crystal & system & method & remark & thermodynamic threshold (T = 0 K) [eV] \\
\hline
gas-phase dissociative ionization e⁻ + BCl2(acac) → BCl(acac) + Cl⁺ + 2 e⁻ & acac: acetylacetonato & CCSD(T)//ωB97X-D3(BJ) & not checked against measurements & 16.20 \\
gas-phase dissociative electron attachment e⁻ + MgCl(OtBu) → Mg(OtBu)⁻ + Cl & - & CCSD(T)//ωB97X-D3(BJ) & not checked against measurements & 3.50 \\
the gas-phase dissociative ionization e⁻ + CoH(cod) → Co(cod)⁺ + H + 2 e⁻ & cod: 1,5-cyclooctadiene & ωB97M-V//ωB97X-D3(BJ) & not checked against measurements; the double hybrid and the other functionals disagree; a ground state's spin is unsure & 7.93 \\
gas-phase ion-pair formation e⁻ + Te(NEtMe)2 → Te(NEtMe)⁻ + NEtMe⁺ (rearranged) + e⁻ & - & r²SCAN-D4//ωB97X-D3(BJ) & not checked against measurements & 5.26 \\
electron-induced fragmentation of HfCl3(hmds) vapor into HfCl3 + hmds⁺ (rearranged) + 2 e⁻ & hmds: bis(trimethylsilyl)amido & r²SCAN-D4//ωB97X-D3(BJ) & not checked against measurements & 10.56 \\
gas-phase dissociative electron attachment e⁻ + PdCp2 → PdCp + Cp⁻ & - & PBE0-D3(BJ)//ωB97X-D3(BJ) & not checked against measurements; a ground state's spin is unsure; a structure keeps a stray imaginary mode & 0.76 \\
the gas-phase ion-pair formation e⁻ + ScCl2(NHtBu) → ScCl(NHtBu)⁺ + Cl⁻ + e⁻ & - & PBE0-D3(BJ)//ωB97X-D3(BJ) & not checked against measurements & 7.51 \\
gas-phase dissociative ionization e⁻ + Mg(NHMe)(NEtMe) → Mg(NEtMe) + NHMe⁺ (rearranged) + 2 e⁻ & - & ωB97M-V//ωB97X-D3(BJ) & not checked against measurements & 9.20 \\
gas-phase dissociative electron attachment e⁻ + MnCp(CO)(PH3) → Mn(CO)(PH3) + Cp⁻ & - & B2GP-PLYP-D3(BJ)//ωB97X-D3(BJ) & not checked against measurements; a ground state's spin is unsure; spin-contaminated & 1.93 \\
gas-phase dissociative ionization e⁻ + Zr(NMe2)2(OH) → Zr(NMe2)(OH) + NMe2⁺ (rearranged) + 2 e⁻ & - & ωB97M-V//ωB97X-D3(BJ) & not checked against measurements; a ground state's spin is unsure; spin-contaminated & 9.67 \\
gas-phase dissociative ionization e⁻ + CoCp(NCMe) → CoCp + MeCN⁺ + 2 e⁻ & NCMe: acetonitrile & ωB97M-V//ωB97X-D3(BJ) & not checked against measurements; a ground state's spin is unsure & 13.22 \\
the gas-phase dissociative electron attachment e⁻ + CrO2(OH)(OtBu) → CrO(OH)(OtBu)⁻ + O & - & ωB97M-V//ωB97X-D3(BJ) & not checked against measurements; the double hybrid and the other functionals disagree & 2.13 \\
gas-phase dissociative electron attachment e⁻ + CrO2(NEtMe)2 → CrO2(NEtMe) + NEtMe⁻ & - & ωB97M-V//ωB97X-D3(BJ) & not checked against measurements; the double hybrid and the other functionals disagree & 1.55 \\
gas-phase dissociative ionization e⁻ + Cu(acac)(C2Me2) → Cu(C2Me2) + acac⁺ (rearranged) + 2 e⁻ & C2Me2: 2-butyne, acac: acetylacetonato & r²SCAN-D4//ωB97X-D3(BJ) & not checked against measurements & 13.20 \\
gas-phase ion-pair formation e⁻ + Co(CO)2(NO)(PMe3) → Co(CO)2(PMe3)⁺ + NO⁻ + e⁻ & - & PBE0-D3(BJ)//ωB97X-D3(BJ) & not checked against measurements & 7.82 \\
the gas-phase dissociative ionization e⁻ + WFCl4 → WFCl3⁺ + Cl + 2 e⁻ & - & CCSD(T)//ωB97X-D3(BJ) & not checked against measurements & 11.23 \\
gas-phase ion-pair formation e⁻ + BMe2(OCH2CF3) → BMe(OCH2CF3)⁺ + CH3⁻ + e⁻ & - & CCSD(T)//ωB97X-D3(BJ) & not checked against measurements & 10.51 \\
the gas-phase dissociative electron attachment e⁻ + FeCl(CO)3 → Fe(CO)3 + Cl⁻ & - & CCSD(T)//ωB97X-D3(BJ) & not checked against measurements; some of this molecule's thresholds have a large triples correction; a ground state's spin is unsure; spin-contaminated & 0.08 \\
gas-phase dissociative electron attachment e⁻ + MgCp2(NH3) → MgCp(NH3) + Cp⁻ & - & B2GP-PLYP-D3(BJ)//ωB97X-D3(BJ) & not checked against measurements & 1.60 \\
gas-phase ion-pair formation e⁻ + TeH(hmds) → Te(hmds)⁺ + H⁻ + e⁻ & hmds: bis(trimethylsilyl)amido & PBE0-D3(BJ)//ωB97X-D3(BJ) & not checked against measurements & 9.02 \\
gas-phase dissociative ionization e⁻ + BMe3(thf) → BMe2(thf)⁺ + CH3 + 2 e⁻ & thf: tetrahydrofuran & PBE0-D3(BJ)//ωB97X-D3(BJ) & not checked against measurements & 7.97 \\
gas-phase dissociative ionization e⁻ + SnMe2(iPr) → SnMe2 + iPr⁺ + 2 e⁻ & - & CCSD(T)//ωB97X-D3(BJ) & not checked against measurements & 8.80 \\
gas-phase dissociative ionization e⁻ + AlMe2(hmds) → AlMe2⁺ + hmds + 2 e⁻ & hmds: bis(trimethylsilyl)amido & B2GP-PLYP-D3(BJ)//ωB97X-D3(BJ) & not checked against measurements & 11.05 \\
the gas-phase dissociative electron attachment e⁻ + SbMe2(NEt2) → SbMe2 + NEt2⁻ & - & r²SCAN-D4//ωB97X-D3(BJ) & not checked against measurements & 1.32 \\
the gas-phase dissociative electron attachment e⁻ + Ga(OH)(Me-amd)2 → Ga(OH)(Me-amd) + Me-amd⁻ & Me-amd: N,N'-dimethylacetamidinato & PBE0-D3(BJ)//ωB97X-D3(BJ) & not checked against measurements & 2.00 \\
gas-phase ion-pair formation e⁻ + Zr(NH2)2(NMe2) → Zr(NH2)2⁻ + NMe2⁺ (rearranged) + e⁻ & - & PBE0-D3(BJ)//ωB97X-D3(BJ) & not checked against measurements & 9.38 \\
gas-phase dissociative ionization e⁻ + MnCp(CO)2(NH3) → Mn(CO)2(NH3)⁺ + Cp + 2 e⁻ & - & r²SCAN-D4//ωB97X-D3(BJ) & not checked against measurements & 10.12 \\
gas-phase dissociative ionization e⁻ + WO2(NEt2)2 → WO(NEt2)2 + O⁺ + 2 e⁻ & - & ωB97M-V//ωB97X-D3(BJ) & not checked against measurements & 20.85 \\
gas-phase dissociative ionization e⁻ + Co(CO)(NO)(NMe3) → Co(CO)(NO) + NMe3⁺ + 2 e⁻ & - & r²SCAN-D4//ωB97X-D3(BJ) & not checked against measurements & 8.93 \\
gas-phase ion-pair formation e⁻ + Ni(vtms)(CO)3 → Ni(vtms)(CO)2⁻ + CO⁺ + e⁻ & vtms: vinyltrimethylsilane & B2GP-PLYP-D3(BJ)//ωB97X-D3(BJ) & not checked against measurements; the double hybrid and the other functionals disagree & 14.99 \\
gas-phase dissociative ionization e⁻ + YCp2(SiH3) → YCp2⁺ + SiH3 + 2 e⁻ & - & B2GP-PLYP-D3(BJ)//ωB97X-D3(BJ) & not checked against measurements & 7.58 \\
gas-phase dissociative ionization e⁻ + TeMe(OtBu) → TeMe⁺ + OtBu + 2 e⁻ & - & CCSD(T)//ωB97X-D3(BJ) & not checked against measurements & 10.63 \\